Simulation summary

At the r2SCAN meta-GGA level, an In atom (bonded to 4 O; to 5 O without the defect; 2.22 Å from the defect) at an O vacancy holding one H (charge +1; as H on metal; the missing O was bonded to 1 In, 1 Ga and 2 Zn; nearest metals Ga at 1.9 Å, In at 2.2 Å, Zn at 2.3 Å, Zn at 2.5 Å and Zn at 3.6 Å) in amorphous InGaZnO4 (cooled at 270 K/ps) (remark: such values missed their lab check, which had only other elements; a learned potential made the glass; includes a lasting rearrangement of the glass) shows a ¹¹⁵In quadrupolar coupling constant C_Q of -313 MHz and a η (EFG) of 0.31.